Relaxed structures from a DFT study of atomic H adsorbed on Si-terminated Mo3Si(110) precovered with 17.7 Mo per nm²

They can include metastable forms and reference structures, such as a clean host or a free molecule. Learned potentials proposed many of the starting structures, and made any amorphous part.

A slab (1 H, 72 Mo and 24 Si atoms), relaxed in rev-vdW-DF2 with the first 32 atoms held:
97
Lattice="11.9807 0 0 -3.9936 11.2955 0 0 0 25" pbc="T T F"
Si 5.99 0 6
Si 9.984 1.412 6
Si 1.997 2.824 6
Si 5.99 4.236 6
Si -1.997 5.648 6
Si 1.997 7.06 6
Si 5.99 8.472 6
Si -1.997 9.884 6
Mo 0.499 0.706 6.865
Mo 3.494 0.706 6.865
Mo -0.499 3.53 6.865
Mo 8.486 3.53 6.865
Mo 4.493 6.354 6.865
Mo 7.488 6.354 6.865
Mo 0.499 9.178 6.865
Mo 3.494 9.178 6.865
Mo 7.987 0.706 7.729
Mo 5.99 2.118 7.729
Mo 3.994 3.53 7.729
Mo 1.997 4.942 7.729
Mo 0 6.354 7.729
Mo -1.997 7.766 7.729
Mo 7.987 9.178 7.729
Mo 5.99 10.589 7.729
Mo 1.498 2.118 8.594
Mo 10.483 2.118 8.594
Mo 6.489 4.942 8.594
Mo 9.485 4.942 8.594
Mo 2.496 7.766 8.594
Mo 5.491 7.766 8.594
Mo -1.498 10.589 8.594
Mo 1.498 10.589 8.594
Si 0.011 0.015 9.433
Si 3.986 1.401 9.433
Si 7.992 2.837 9.434
Si -0.005 4.222 9.434
Si 4.002 5.658 9.433
Si 7.976 7.045 9.432
Si 0.011 8.484 9.431
Si 3.983 9.871 9.431
Mo 6.509 0.738 10.329
Mo 9.462 0.682 10.318
Mo 5.468 3.5 10.325
Mo 2.52 3.559 10.325
Mo 1.478 6.322 10.329
Mo -1.475 6.378 10.318
Mo -2.519 9.144 10.319
Mo 6.513 9.211 10.319
Mo 1.999 0.707 11.188
Mo 0.003 2.121 11.19
Mo 9.984 3.53 11.184
Mo 7.985 4.939 11.189
Mo 5.988 6.353 11.188
Mo 3.993 7.764 11.183
Mo 1.997 9.178 11.188
Mo 0.001 10.592 11.183
Mo -0.477 7.799 12.04
Mo 4.472 10.556 12.04
Mo 4.463 2.072 12.06
Mo 7.518 2.166 12.059
Mo 0.469 4.894 12.06
Mo 3.525 4.987 12.06
Mo 8.453 7.717 12.051
Mo 7.522 10.638 12.052
Si 9.993 1.429 12.855
Si 1.996 2.813 12.864
Si 5.993 4.245 12.864
Si 9.976 5.63 12.855
Si 2.009 7.074 12.879
Si 5.99 8.46 12.85
Si -1.995 9.895 12.851
Si 1.986 11.281 12.879
Mo 3.479 0.651 13.921
Mo 0.545 0.755 13.919
Mo -0.531 3.483 13.931
Mo 8.517 3.577 13.93
Mo 7.441 6.305 13.919
Mo 4.51 6.41 13.92
Mo 3.484 9.131 13.878
Mo 0.509 9.223 13.878
Mo 7.97 0.698 14.473
Mo 5.997 2.107 14.484
Mo 3.996 3.531 14.481
Mo 1.99 4.95 14.484
Mo 0.02 6.364 14.473
Mo -2.01 7.756 14.46
Mo 7.989 9.178 14.468
Mo 6.003 10.597 14.46
Mo 10.36 1.901 15.357
Mo 1.653 2.292 15.369
Mo 6.335 4.769 15.369
Mo 9.608 5.159 15.357
Mo 2.276 7.779 15.423
Mo 5.623 7.95 15.36
Mo -1.63 10.406 15.36
Mo 1.717 10.576 15.422
H 1.993 9.178 16.724

A slab (1 H, 72 Mo and 24 Si atoms), relaxed in rev-vdW-DF2 with the first 32 atoms held:
97
Lattice="11.9807 0 0 -3.9936 11.2955 0 0 0 25" pbc="T T F"
Si 5.99 0 6
Si 9.984 1.412 6
Si 1.997 2.824 6
Si 5.99 4.236 6
Si -1.997 5.648 6
Si 1.997 7.06 6
Si 5.99 8.472 6
Si -1.997 9.884 6
Mo 0.499 0.706 6.865
Mo 3.494 0.706 6.865
Mo -0.499 3.53 6.865
Mo 8.486 3.53 6.865
Mo 4.493 6.354 6.865
Mo 7.488 6.354 6.865
Mo 0.499 9.178 6.865
Mo 3.494 9.178 6.865
Mo 7.987 0.706 7.729
Mo 5.99 2.118 7.729
Mo 3.994 3.53 7.729
Mo 1.997 4.942 7.729
Mo 0 6.354 7.729
Mo -1.997 7.766 7.729
Mo 7.987 9.178 7.729
Mo 5.99 10.589 7.729
Mo 1.498 2.118 8.594
Mo 10.483 2.118 8.594
Mo 6.489 4.942 8.594
Mo 9.485 4.942 8.594
Mo 2.496 7.766 8.594
Mo 5.491 7.766 8.594
Mo -1.498 10.589 8.594
Mo 1.498 10.589 8.594
Si 0.005 0.014 9.434
Si 3.988 1.398 9.434
Si 7.995 2.835 9.433
Si -0.011 4.221 9.433
Si 4.005 5.66 9.431
Si 7.976 7.047 9.431
Si 0.011 8.486 9.433
Si 3.986 9.873 9.433
Mo 6.513 0.735 10.325
Mo 9.461 0.677 10.325
Mo 5.472 3.498 10.329
Mo 2.518 3.554 10.318
Mo 1.475 6.32 10.319
Mo -1.475 6.387 10.319
Mo -2.518 9.153 10.318
Mo 6.509 9.21 10.329
Mo 1.997 0.706 11.185
Mo -0.002 2.115 11.19
Mo 9.981 3.529 11.188
Mo 7.987 4.94 11.183
Mo 5.99 6.354 11.188
Mo 3.994 7.768 11.183
Mo 1.999 9.178 11.188
Mo 0.002 10.592 11.19
Mo 3.516 4.975 12.04
Mo 8.465 7.733 12.04
Mo 4.463 2.07 12.06
Mo 7.518 2.163 12.06
Mo 0.465 4.894 12.052
Mo -0.465 7.814 12.052
Mo 4.463 10.544 12.06
Mo 7.518 10.637 12.06
Si 9.986 1.422 12.864
Si 1.989 2.807 12.855
Si 6.002 4.25 12.879
Si 9.982 5.636 12.851
Si 1.999 7.071 12.851
Si 5.979 8.458 12.879
Si -1.988 9.9 12.855
Si 1.995 11.285 12.864
Mo 3.463 0.657 13.931
Mo 0.531 0.754 13.931
Mo -0.546 3.481 13.919
Mo 8.502 3.585 13.92
Mo 7.477 6.308 13.879
Mo 4.504 6.399 13.879
Mo 3.479 9.123 13.92
Mo 0.546 9.226 13.919
Mo 7.987 0.706 14.481
Mo 5.984 2.127 14.485
Mo 4.011 3.538 14.473
Mo 1.984 4.933 14.461
Mo 0 6.354 14.468
Mo -1.984 7.774 14.461
Mo 7.97 9.169 14.473
Mo 5.997 10.581 14.485
Mo 10.328 1.944 15.369
Mo 1.621 2.336 15.358
Mo 6.27 4.954 15.422
Mo 9.619 5.124 15.36
Mo 2.362 7.583 15.36
Mo 5.711 7.754 15.422
Mo -1.62 10.371 15.357
Mo 1.653 10.762 15.369
H 5.991 6.354 16.723

A slab (1 H, 72 Mo and 24 Si atoms), relaxed in rev-vdW-DF2 with the first 32 atoms held:
97
Lattice="11.9807 0 0 -3.9936 11.2955 0 0 0 25" pbc="T T F"
Si 5.99 0 6
Si 9.984 1.412 6
Si 1.997 2.824 6
Si 5.99 4.236 6
Si -1.997 5.648 6
Si 1.997 7.06 6
Si 5.99 8.472 6
Si -1.997 9.884 6
Mo 0.499 0.706 6.865
Mo 3.494 0.706 6.865
Mo -0.499 3.53 6.865
Mo 8.486 3.53 6.865
Mo 4.493 6.354 6.865
Mo 7.488 6.354 6.865
Mo 0.499 9.178 6.865
Mo 3.494 9.178 6.865
Mo 7.987 0.706 7.729
Mo 5.99 2.118 7.729
Mo 3.994 3.53 7.729
Mo 1.997 4.942 7.729
Mo 0 6.354 7.729
Mo -1.997 7.766 7.729
Mo 7.987 9.178 7.729
Mo 5.99 10.589 7.729
Mo 1.498 2.118 8.594
Mo 10.483 2.118 8.594
Mo 6.489 4.942 8.594
Mo 9.485 4.942 8.594
Mo 2.496 7.766 8.594
Mo 5.491 7.766 8.594
Mo -1.498 10.589 8.594
Mo 1.498 10.589 8.594
Si 0.007 0.009 9.437
Si 3.985 1.396 9.431
Si 7.996 2.838 9.432
Si -0.012 4.223 9.431
Si 4.005 5.664 9.435
Si 7.977 7.047 9.432
Si 0.01 8.484 9.432
Si 3.985 9.869 9.432
Mo 6.513 0.737 10.322
Mo 9.462 0.674 10.318
Mo 5.47 3.499 10.32
Mo 2.514 3.555 10.319
Mo 1.477 6.322 10.32
Mo -1.475 6.386 10.322
Mo -2.517 9.144 10.318
Mo 6.511 9.207 10.331
Mo 1.993 0.699 11.189
Mo -0.004 2.112 11.188
Mo 9.984 3.53 11.183
Mo 7.987 4.943 11.188
Mo 5.995 6.36 11.194
Mo 3.999 7.771 11.195
Mo 1.999 9.177 11.187
Mo 0.002 10.589 11.182
Mo 0.468 4.896 12.049
Mo 3.519 4.974 12.039
Mo 4.46 2.072 12.051
Mo 7.519 2.165 12.055
Mo 8.464 7.725 12.056
Mo -0.464 7.81 12.055
Mo 4.463 10.554 12.055
Mo 7.515 10.626 12.075
Si 9.986 1.427 12.856
Si 1.987 2.808 12.853
Si 6.003 4.245 12.855
Si 9.978 5.636 12.857
Si 2.004 7.073 12.855
Si 5.99 8.467 12.885
Si -1.979 9.89 12.855
Si 1.99 11.285 12.857
Mo 3.461 0.658 13.914
Mo 0.534 0.76 13.911
Mo -0.533 3.487 13.913
Mo 8.515 3.583 13.912
Mo 7.456 6.316 13.92
Mo 4.516 6.388 13.878
Mo 3.467 9.137 13.918
Mo 0.538 9.223 13.913
Mo 7.988 0.717 14.477
Mo 5.983 2.119 14.47
Mo 3.999 3.528 14.469
Mo 1.994 4.937 14.468
Mo 0.014 6.353 14.472
Mo -1.989 7.756 14.477
Mo 8.032 9.184 14.498
Mo 5.976 10.618 14.497
Mo 10.35 1.962 15.367
Mo 1.63 2.306 15.36
Mo 6.332 4.792 15.364
Mo 9.622 5.119 15.364
Mo 2.41 7.567 15.365
Mo 5.567 7.877 15.39
Mo -1.601 10.405 15.367
Mo 1.623 10.776 15.364
H 6.701 9.47 15.904

A slab (1 H, 72 Mo and 24 Si atoms), relaxed in rev-vdW-DF2 with the first 32 atoms held:
97
Lattice="11.9807 0 0 -3.9936 11.2955 0 0 0 25" pbc="T T F"
Si 5.99 0 6
Si 9.984 1.412 6
Si 1.997 2.824 6
Si 5.99 4.236 6
Si -1.997 5.648 6
Si 1.997 7.06 6
Si 5.99 8.472 6
Si -1.997 9.884 6
Mo 0.499 0.706 6.865
Mo 3.494 0.706 6.865
Mo -0.499 3.53 6.865
Mo 8.486 3.53 6.865
Mo 4.493 6.354 6.865
Mo 7.488 6.354 6.865
Mo 0.499 9.178 6.865
Mo 3.494 9.178 6.865
Mo 7.987 0.706 7.729
Mo 5.99 2.118 7.729
Mo 3.994 3.53 7.729
Mo 1.997 4.942 7.729
Mo 0 6.354 7.729
Mo -1.997 7.766 7.729
Mo 7.987 9.178 7.729
Mo 5.99 10.589 7.729
Mo 1.498 2.118 8.594
Mo 10.483 2.118 8.594
Mo 6.489 4.942 8.594
Mo 9.485 4.942 8.594
Mo 2.496 7.766 8.594
Mo 5.491 7.766 8.594
Mo -1.498 10.589 8.594
Mo 1.498 10.589 8.594
Si 0.007 0.012 9.432
Si 3.986 1.398 9.431
Si 7.996 2.835 9.432
Si -0.01 4.221 9.432
Si 4.004 5.663 9.433
Si 7.977 7.047 9.431
Si 0.011 8.486 9.433
Si 3.984 9.87 9.433
Mo 6.511 0.737 10.324
Mo 9.461 0.673 10.325
Mo 5.471 3.501 10.321
Mo 2.52 3.559 10.319
Mo 1.475 6.322 10.319
Mo -1.478 6.386 10.319
Mo -2.517 9.149 10.321
Mo 6.512 9.207 10.324
Mo 1.998 0.705 11.182
Mo -0.001 2.114 11.186
Mo 9.98 3.528 11.186
Mo 7.985 4.942 11.182
Mo 5.991 6.355 11.189
Mo 3.995 7.769 11.193
Mo 2 9.18 11.192
Mo 0.002 10.591 11.189
Mo 0.465 4.892 12.049
Mo 8.459 7.725 12.05
Mo 4.464 2.078 12.05
Mo 7.518 2.163 12.057
Mo 3.522 4.986 12.053
Mo -0.467 7.807 12.053
Mo 4.46 10.541 12.063
Mo 7.521 10.633 12.057
Si 1.998 7.061 12.847
Si 9.991 1.422 12.853
Si 1.987 2.811 12.852
Si 5.999 4.253 12.862
Si 9.975 5.635 12.852
Si 5.98 8.464 12.866
Si -1.983 9.899 12.861
Si 1.994 11.283 12.865
Mo 3.461 0.673 13.908
Mo 0.533 0.751 13.911
Mo -0.54 3.472 13.906
Mo 8.517 3.576 13.912
Mo 7.469 6.313 13.908
Mo 4.524 6.404 13.913
Mo 3.45 9.115 13.946
Mo 0.536 9.223 13.911
Mo 7.981 0.724 14.483
Mo 5.976 2.127 14.479
Mo 3.994 3.539 14.475
Mo 1.988 4.932 14.465
Mo -0.008 6.34 14.465
Mo -1.987 7.77 14.473
Mo 8.002 9.169 14.479
Mo 6.01 10.589 14.482
Mo 10.35 1.928 15.356
Mo 1.618 2.308 15.36
Mo 6.34 4.802 15.369
Mo 9.623 5.12 15.36
Mo 2.333 7.538 15.356
Mo 5.72 7.874 15.369
H 4.23 10.204 15.375
Mo -1.579 10.4 15.37
Mo 1.522 10.84 15.368

A slab (72 Mo and 24 Si atoms), relaxed in rev-vdW-DF2 with the first 32 atoms held:
96
Lattice="11.9807 0 0 -3.9936 11.2955 0 0 0 25" pbc="T T F"
Si 5.99 0 6
Si 9.984 1.412 6
Si 1.997 2.824 6
Si 5.99 4.236 6
Si -1.997 5.648 6
Si 1.997 7.06 6
Si 5.99 8.472 6
Si -1.997 9.884 6
Mo 0.499 0.706 6.865
Mo 3.494 0.706 6.865
Mo -0.499 3.53 6.865
Mo 8.486 3.53 6.865
Mo 4.493 6.354 6.865
Mo 7.488 6.354 6.865
Mo 0.499 9.178 6.865
Mo 3.494 9.178 6.865
Mo 7.987 0.706 7.729
Mo 5.99 2.118 7.729
Mo 3.994 3.53 7.729
Mo 1.997 4.942 7.729
Mo 0 6.354 7.729
Mo -1.997 7.766 7.729
Mo 7.987 9.178 7.729
Mo 5.99 10.589 7.729
Mo 1.498 2.118 8.594
Mo 10.483 2.118 8.594
Mo 6.489 4.942 8.594
Mo 9.485 4.942 8.594
Mo 2.496 7.766 8.594
Mo 5.491 7.766 8.594
Mo -1.498 10.589 8.594
Mo 1.498 10.589 8.594
Si 0.009 0.013 9.432
Si 3.984 1.399 9.432
Si 7.996 2.837 9.433
Si -0.01 4.223 9.432
Si 4.003 5.661 9.433
Si 7.978 7.047 9.433
Si 0.01 8.485 9.432
Si 3.984 9.87 9.433
Mo 6.511 0.737 10.322
Mo 9.463 0.675 10.322
Mo 5.469 3.499 10.321
Mo 2.518 3.561 10.322
Mo 1.476 6.323 10.322
Mo -1.476 6.385 10.321
Mo -2.518 9.147 10.322
Mo 6.512 9.209 10.322
Mo 1.997 0.706 11.187
Mo 0 2.118 11.187
Mo 9.984 3.53 11.187
Mo 7.987 4.942 11.187
Mo 5.99 6.354 11.187
Mo 3.994 7.766 11.187
Mo 1.997 9.178 11.187
Mo 0 10.589 11.187
Mo 4.461 2.073 12.055
Mo 7.519 2.162 12.056
Mo 0.468 4.897 12.055
Mo 3.526 4.986 12.055
Mo 8.455 7.721 12.055
Mo -0.468 7.81 12.055
Mo 4.462 10.545 12.056
Mo 7.519 10.634 12.055
Si 9.992 1.424 12.857
Si 1.988 2.813 12.857
Si 5.998 4.247 12.857
Si 9.976 5.637 12.857
Si 2.005 7.071 12.857
Si 5.983 8.461 12.857
Si -1.988 9.895 12.857
Si 1.989 11.284 12.857
Mo 3.461 0.657 13.915
Mo 0.533 0.754 13.915
Mo -0.533 3.482 13.916
Mo 8.519 3.578 13.915
Mo 7.454 6.307 13.915
Mo 4.527 6.4 13.915
Mo 3.462 9.129 13.915
Mo 0.534 9.225 13.916
Mo 7.987 0.706 14.474
Mo 5.99 2.118 14.473
Mo 3.992 3.528 14.473
Mo 1.996 4.941 14.474
Mo 0 6.354 14.474
Mo -1.996 7.766 14.474
Mo 7.989 9.179 14.473
Mo 5.991 10.589 14.473
Mo 10.353 1.932 15.362
Mo 1.629 2.303 15.363
Mo 6.359 4.758 15.362
Mo 9.614 5.128 15.361
Mo 2.367 7.58 15.361
Mo 5.622 7.949 15.362
Mo -1.628 10.404 15.362
Mo 1.629 10.775 15.362
